Computed values

r2SCAN meta-GGA run on Pd5Sn2 (Ibam) finished: average volume per atom = 16.8 A^3/atom
r2SCAN meta-GGA run on V8Tc (R-3), (2-1-13) surface finished: molecular H2O adsorption energy (DFT, r2SCAN) = -0.69 eV
r²SCAN+rVV10 run on chalcopyrite copper gallium telluride, spin-unpolarized finished: average volume per atom = 26.9 A^3/atom
r²SCAN, against HSE06's band edges run on rhombohedral BiAlO3 (R3c), iron interstitial finished: depth of the donor charge transition level from the CBM = 0.62 eV, distance of the deepest charge transition level from the closer band edge = 1.99 eV
r2SCAN meta-GGA run on magnesium acetylide (P42/mnm) finished: shear elastic modulus = 29 GPa, E = 78 GPa
DD-RSH-CAM with spin-orbit coupling run on CuVO3 (C2/c) finished: calculated energy gap = 2.22 eV
r2SCAN meta-GGA run on Si2BSb(100) surface (I-42d) finished: IP = 4.65 eV
r2SCAN meta-GGA run on Ta5W3(210) surface (P4/mmm) finished: specific surface energy = 3.24 J/m²